{"compound": "orthorhombic LaBiAl₂O₆", "space_group": "Imm2", "method": "rSCAN", "remark": "doubtful: it includes the strain energy of another functional's geometry", "formation energy per atom [eV/atom]": -3.01}